Computed values

Crystal	Case	Functional	Remark	Result
amorphous Ga-Zn-O with Ga:Zn = 1:2	O atom (neighbours Zn at 1.95 Å (which has 4 O), Zn at 1.98 Å (4 O), Zn at 2.01 Å (4 O), Zn at 2.02 Å (3 O); 3.26 Å from the defect) at an O vacancy (charge 0; the missing O was bonded to 4 Zn; nearest metals Zn at 1.5 Å, Zn at 1.6 Å, Zn at 1.9 Å, Zn at 2.2 Å and Zn at 3.1 Å), 1 eV broadening, energies calibrated against the measured ZnO peak	LAK with a full core hole on r²SCAN geometries	not checked against measurements; a learned potential made the glass	O K-edge absorption intensity at the top of peak 1 of 2 (as a cross section) 0.99 Mb; cross section at the 2nd of 2 maxima in the O K-edge NEXAFS 0.49 Mb
Ir(acac)(CO)<sub>2</sub>* → Ir(acac)(CO)* + CO* (acac = acetylacetonate) on Ir(211) with a preadsorbed CH<sub>3</sub> layer of 6.6 per nm²	1.82 nm² cell, acac: acetylacetonate	rev-vdW-DF2	-	Ir-C separation at the saddle point for the dissociating bond 2.40 Å; imaginary frequency of the transition state (magnitude, rigid slab) 123 1/cm; Bader charge on the adsorbate in the transition state (net) -0.56 e; ZPVE correction to the forward barrier height -0.02 eV